Computed values

amorphous HfO₂ on an amorphous In₂O₃ substrate, O atom (bonded to 3 In at 2.04 to 2.30 Å; 3.7 Å from the defect's centre; 4.1 Å into the amorphous In2O3 from the interface) at an O vacancy with 2 N in place of 2 O beside it (charge +3; spin moment 1 μB; 1.0 Å into the amorphous In2O3 from the interface) in a stack by HSE06 (remark: one small model of the interface; includes a wider rearrangement of the stack; an unsure alignment; atoms move off their sites; the defect has rebonded away from its first site) => q_O (IAO, ground state) -0.81 e
the reactant complex of the gas-phase abstraction Ru(MeCp)2 + O → Ru(cyclo[C(CH2)CHCHCHCH])(MeCp) + OH, triplet by PBE0-D3(BJ)//ωB97X-D3(BJ) (remark: not checked against measurements) => H − H(separated reactants) at 298 K -39.6 kJ mol⁻¹
a Si dangling bond (backed by two O and one Si) near the interface of SiO2 on Si(111), 1.4 Å into the amorphous SiO2 from interface 1, total charge 0, reaction: Si• + NH3 → Si-NH2 + H by HISS + transition-state theory with a kT/h prefactor (remark: one path at one site in one model; the bonds that change differ from those named; the released atom ends up bonded, not free; only one step of a longer route, starting from an intermediate; not checked against measurements) => log10(k_reverse [s⁻¹]) at 125 °C, incl. ZPE 8.1, log10(k_reverse [s⁻¹]) at 400 °C, incl. ZPE 10.3
beta-gallium(III) oxide (space group C2/m), selenium substituting for oxygen, on the O site with 3 Ga neighbours at a mean 1.91 Å, net spin 1 μB at charge +1 and 0 μB at charge 0 by r²SCAN (remark: one charge is never the lowest (negative U)) => configuration coordinate displacement ΔQ for the +1/0 transition 2.82 amu^½ Å, largest atomic displacement between the +1 and 0 charge states 0.20 Å
gaseous IrO(OH)2, name: dihydroxooxoiridium by binary-encounter-Bethe (BEB) theory on G0W0 levels//ωB97X-D3(BJ) (remark: not checked against measurements) => maximum total electron ionization cross section σ_max 11.5 Å², electron kinetic energy at the ionisation cross-section peak (E_peak) 88 eV
single WSe₂ sheet on a polar monolayer In₂S₃ substrate of the α-In₂Se₃ structure type, 2×2 on √3×√3 cells, rotated by 30°, the polar layer strained to fit, the polar layer's dipole away from WSe2, which lies on its sixfold side by optB86b-vdW (remark: not checked against measurements; rough, as the gap is nearly or fully closed; a negative gap means that bands overlap) => computed VBM–CBM gap 0.00 eV
alpha-aluminum oxide, magnesium-hydrogen pair (Mg_Al–Hᵢ), net spin 1 μB at charge -1 and 0 μB at charge -2, in a metastable form at charge -1 by r2SCAN + one-dimensional multiphonon theory with HSE06 coupling (remark: one charge is never the lowest (negative U); the pair isn't bound at some charges; from an extrapolated curve; other routes probably dominate; depends on where the coupling is taken; such values missed their lab check badly, and real capture can be far faster) => direct non-radiative multiphonon capture cross-section for holes at room temperature, defect initially in charge state -2 1.5e-19 cm²
the reaction Co(iPr-amd)2* → Co(CH3CH(CH3)NC(CH2)NCH(CH3)CH3)(iPr-amd)* + H* on Si-terminated CoSi2(111) precovered with 0.7 iPr-amd per nm², 1.49 nm² cell, iPr-amd: N,N'-diisopropylacetamidinate by RPBE//rev-vdW-DF2 (remark: the barrier may be far too high, as the path may not begin at the reactant's lowest pose; may be bound too weakly, as this method favours another spin; the reactant is unbound in this method, so this means little; the top lies below the separated reactants or products) => E_a from the adsorbed reactant -0.95 eV
wurtzite zinc(II) oxide (space group P6₃mc), rhodium substituting for zinc, charge 0, spin 3/2, about C3v symmetry, nucleus: O with 3 Zn at 1.96 Å and 1 Rh at 2.12 Å, 2.12 Å from the atom with the most spin, mean of 3 alike by r2SCAN on HSE06 geometries (remark: in a test radical the isotropic part was over 25% off the all-electron value) => isotropic hyperfine parameter a for ¹⁷O -23.5 MHz, ¹⁷O dipolar hyperfine coupling T (A∥ = a_iso + 2T) -5.00 MHz
β-Si₃N₄(10-10) after adsorption of 6.0 hydrogen atoms per nm² on the clean surface, 1.32 nm² cell by r2SCAN+rVV10 (remark: a rebuilt layer, which a real surface needn't reach) => valence band edge of the top half of the slab, referenced to the vacuum level -5.28 eV, E_LUMO − E_vac for the upper half of the slab -1.88 eV
a parallel bilayer of GaS in AbbA BccB stacking, under a vertical pressure of 4 GPa, sites lettered from the bottom, anions in capitals by optB86b-vdW (remark: not checked against measurements) => E_v vs. top-surface vacuum level -5.879 eV, conduction band edge E_c relative to the vacuum level on the upper side -4.065 eV
HZO (space group Pc), lanthanum-titanium pair (La_Zr–Ti_Hf), polar orthorhombic phase, Hf and Zr in alternate (001) planes, charge 0, spin 1/2, about C1 symmetry, nucleus: Ti with 7 O at 1.82 to 2.59 Å, part of the defect, 2.59 Å from the atom with the most spin by DD-PBE0 on HSE06 geometries (remark: not checked against measurements; a lower, rearranged state exists) => ⁴⁷Ti QCC -23.9 MHz